First-principles data

BaMnSTe in Pmm2 by PBEsol -> V/N 28.0 Å^3/atom
CoPdCu in P-3m1 by PBEsol -> V/N 12.3 Å^3/atom